DFT results

Formula & Symmetry & Case & Functional & Volume [Å³/atom] \\
\hline
cubic In4AsBi3 & P-43m & - & PBEsol & 35 \\
tetragonal LiZrIn6 & P4/mmm & - & LDA & 21 \\
orthorhombic NaIn2I3 & Immm & (010) in-plane biaxial strain of -1.5% & PBEsol & 37 \\
orthorhombic InAlPSb & Pmm2 & - & r2SCAN+D4 & 27 \\